Simulation summary

* bare Ru(0001), reaction Ru(cymene)(chd) → C16H21Ru* + H* (by C-H scission; Ru(cymene)(chd) = (1,3-cyclohexadiene)(p-cymene)ruthenium), 1.01 nm² cell: optB88-vdW//r²SCAN+rVV10 (remark: r2SCAN+rVV10 missed its lab check on barriers; a higher saddle may lie on the way; crowded by its periodic images; the adsorbed molecule has a nearly broken bond) transition-state energy relative to the adsorbed state 1.00 eV
* the aqueous cleavage of the Si-O bond of Si(OSiH3)(OH)2-OSiH3 (a cluster model of SiO2) by NH2O⁻, 3 further explicit waters, etchant at 1 mol/L, associative path: B3LYP-D4/C-PCM (remark: this method missed its lab check) free energy rise between the two structures that determine the ωB97M-V barrier (25 °C) 75.0 kJ/mol
* gaseous Pt(PMe3), name: (trimethylphosphine)platinum: r²SCAN-D4//ωB97X-D3(BJ) (remark: not checked against measurements; more diffuse functions might bind the anion more) EA_ad 0.35 eV, vertical electron detachment energy of the anion 0.42 eV
* gallium mononitride, H$_{\mathrm{i}}$-N$_{\mathrm{i}}$ pair, charge +1, spin 1/2, about C1 symmetry, nucleus: Ga with 4 N at 1.89 to 1.97 Å, 2.74 Å from the atom with the most spin: DD-PBE0 on HSE06 geometries ⁶⁹Ga quadrupolar coupling constant C$_Q$ 45.5 MHz, ∫(ρ↑ − ρ↓) dV over the atom's Voronoi cell 0.022 electrons
* InGaZnO$_4$ (amorphous, low density, 5.53 g/cm³), Ga atom (bonded to 4 O; to 5 O without the defect; 3.74 Å from the defect) at an O vacancy holding one H (charge -1; as H on metal; the missing O was bonded to 2 In, 1 Ga and 1 Zn; nearest metals Zn at 1.6 Å, In at 2.0 Å, In at 2.7 Å, Ga at 3.3 Å and Zn at 3.4 Å): LAK on r²SCAN geometries (remark: such values missed their lab check; a learned potential made the glass; metals trap two of the electrons, and in HSE06 such forms are almost never as stable as charge +1; includes a lasting rearrangement of the glass) ⁷¹Ga quadrupolar coupling constant C_Q 32.2 MHz
* protonolysis reaction MoOCl$_4$(g) + CH$_3$OH(g) → MoO(CH$_3$O)Cl$_3$(g) + HCl(g): transition-state theory with Eckart tunneling on ωB97M-V//ωB97X-D3(BJ) (remark: this method missed its lab check on rates) common logarithm of the high-pressure limiting rate coefficient in cm³ molecule⁻¹ s⁻¹ at 100 °C -14.9, common logarithm of the high-pressure limiting rate coefficient in cm³ molecule⁻¹ s⁻¹ at 200 °C -14.8, common logarithm of the high-pressure limiting rate coefficient in cm³ molecule⁻¹ s⁻¹ at 300 °C -14.6, common logarithm of the high-pressure limiting rate coefficient in cm³ molecule⁻¹ s⁻¹ at 400 °C -14.5
* fluorinated monoclinic HfO2(001), with 7.6 bridging F per nm², etch step HBr(g) → Br (on 1 Hf) + H (on 1 O) (HBr splitting its H-Br bond, starting over Hf and O), 1.06 nm² cell: ωB97M-V//r²SCAN+rVV10 (remark: not checked against measurements; the surface is metastable, as it has a lower form) E$_{ads}$ before reaction (negative = bound) -0.59 eV, reaction energy relative to the separated reactants -1.49 eV
* gas-phase reaction [LaH3]2 → 2 LaH3: a collision-limit estimate on ωB97M(2)//PBE0-D3(BJ) (remark: not checked against measurements) log10 of an upper bound on the high-pressure rate constant in s⁻¹ at 200 °C -14.7, log10 of an upper bound on the high-pressure rate constant in s⁻¹ at 300 °C -8.8, log10 of an upper bound on the high-pressure rate constant in s⁻¹ at 400 °C -4.7